{"compound": "Ba3Sn2O7", "space_group": "I4/mmm", "system": "at 300 K", "method": "r²SCAN", "phononic part of the thermal conductivity for heat flow along the crystallographic a axis [W/m-K]": 6.2, "κ_L along b [W/m-K]": 6.2, "lattice part of the thermal conductivity along c [W/m-K]": 3.4}
{"compound": "Na2SrMg(PO4)2", "space_group": "No. 15", "system": "evaluated at temperature T = 300 K", "method": "r²SCAN", "phononic part of the thermal conductivity for heat flow along the crystallographic a axis [W/m-K]": 2.0, "κ_L along b [W/m-K]": 2.1, "lattice part of the thermal conductivity along c [W/m-K]": 1.6}
{"compound": "CuAl3As2Se2", "space_group": "No. 115", "system": "evaluated at temperature T = 600 K", "method": "r²SCAN", "κ_L [W/m-K]": 4.5, "isotope-pure lattice thermal conductivity (LTC) [W/m-K]": 4.5, "lattice thermal conductivity κ_L for 100 nm grains [W/m-K]": 2.7, "lattice thermal diffusivity [mm²/s]": 2.5, "ρc_v [MJ/(m³ K)]": 1.81, "mode-heat-capacity-weighted average anharmonic linewidth as a percentage of frequency": 2.8}
{"compound": "LaAlO3", "space_group": "Imma", "system": "at 300 K", "method": "r²SCAN", "frequency ω at which the normalized cumulative κ_L reaches 50% [cm⁻¹]": 189, "frequency ω at which the normalized cumulative κ_L reaches 90% [cm⁻¹]": 463}
{"compound": "GaWMoO6", "space_group": "No. 7", "method": "r²SCAN+U", "root mean square displacement (RMSD) of Mo along the crystallographic a axis at 298 K [Å]": 0.056, "u_rms(Mo) along b at 298 K [Å]": 0.055, "root-mean-square displacement of molybdenum along the c axis at 298 K [Å]": 0.057, "root mean square displacement (RMSD) of O along the crystallographic a axis at 298 K [Å]": 0.074, "u_rms(O) along b at 298 K [Å]": 0.074, "root-mean-square displacement of oxygen along the c axis at 298 K [Å]": 0.068}
{"compound": "LiMg2ReN4", "space_group": "Pmn21", "system": "at 600 K", "method": "r²SCAN", "cubic anharmonic force as a percentage of the harmonic force at classical thermal displacements": 21, "% of heat-carrying phonon scattering from 4ph processes": 8, "off-diagonal contribution to lattice thermal conductivity in percent": 6}
{"compound": "KScO2", "space_group": "No. 166", "system": "electron transport", "method": "r²SCAN + spin-orbit coupling", "S (900 K, doping 1e+18 cm⁻³) [uV/K]": -717, "S (900 K, doping 1e+19 cm⁻³) [uV/K]": -519, "S (900 K, doping 1e+20 cm⁻³) [uV/K]": -323, "S (900 K, doping 1e+21 cm⁻³) [uV/K]": -143}
{"compound": "Sr2PtSnO6", "space_group": "No. 14", "system": "evaluated at temperature T = 600 K", "method": "r²SCAN", "phononic part of the thermal conductivity for heat flow along the crystallographic a axis [W/m-K]": 2.2, "κ_L along b [W/m-K]": 2.1, "lattice part of the thermal conductivity along c [W/m-K]": 2.2}
{"compound": "SrS3", "space_group": "No. 113", "method": "r²SCAN", "hole polaron binding energy (Fröhlich model) [meV]": 102, "binding energy E_b of the Frohlich electron polaron [meV]": 52}
{"compound": "CsFeMo2O8", "space_group": "No. 147", "method": "r²SCAN+U", "convex hull distance ΔE_hull [meV atom⁻¹]": 0.0, "density [g/cc]": 3.83}
{"compound": "ordered Mg0.5Hg0.5Se", "space_group": "No. 31", "method": "HSE06 + spin-orbit coupling", "S_undoped(900 K) [uV/K]": -513}
{"compound": "SrCd2Sb2", "space_group": "No. 164", "system": "holes", "method": "HSE06 + spin-orbit coupling", "S (300 K, doping 1e+18 cm⁻³) [uV/K]": 310, "S (300 K, doping 1e+19 cm⁻³) [uV/K]": 169, "S (300 K, doping 1e+20 cm⁻³) [uV/K]": 72}
{"compound": "ZrNiAl", "space_group": "No. 189", "method": "r²SCAN", "pressure derivative of the highest mode frequency [cm-1/GPa]": 3.9, "−∂ln ν/∂ln V for the topmost phonon mode": 1.70, "min. Grüneisen γ (modes ≥ 50 cm-1)": 1.44, "incompressibility [GPa]": 148}
{"compound": "Hf3SiO8", "space_group": "No. 121", "method": "r²SCAN", "heat of formation [eV/atom]": -3.6}
{"compound": "Nd4Cu2O7", "space_group": "No. 12", "method": "r²SCAN", "largest phonon frequency in the Brillouin zone [cm⁻¹]": 669, "frequency of the highest longitudinal optical (LO) mode at the Γ point [cm⁻¹]": 659, "phonon band center [cm⁻¹]": 274, "Debye temperature from the mean lattice vibrational frequency [K]": 526, "largest phonon band gap [cm⁻¹]": 0, "zero-point vibrational energy [meV atom⁻¹]": 51.0}
{"compound": "RhNb3(PO4)6", "space_group": "No. 146", "system": "electron transport", "method": "r²SCAN + spin-orbit coupling", "remark": "The electrons are so heavy that they may hop rather than move in bands, which the calculation assumes", "S (900 K, doping 1e+18 cm⁻³) [uV/K]": -797, "S (900 K, doping 1e+19 cm⁻³) [uV/K]": -599, "S (900 K, doping 1e+20 cm⁻³) [uV/K]": -400, "S (900 K, doping 1e+21 cm⁻³) [uV/K]": -200}